DFT results

When SiH₃N(CH₃)₂ on Si-terminated NiSi₂(111) with a preadsorbed CO density of 7.8 × 10¹⁴ cm⁻² (1.15 nm² of surface per periodic cell) is calculated with rev-vdW-DF2 (remark: the surface itself rearranges; an adsorbed state may be short-lived; the layer has a lower arrangement that the search missed; the layer is metastable), the shortest bond from adsorbate H to surface Si is 1.80 Å, the C-N bond length within the adsorbate is 1.46 Å, the N-Si bond length within the adsorbate is 1.71 Å and the longest Si-H bond length within the adsorbate is 1.63 Å.